monoclinic ordered Ba₁.₅Sr₁.₅PbSi₀.₅Ge₁.₅ in C2 by PBEsol → Debye temperature Θ_D from the average sound velocity 199.2 K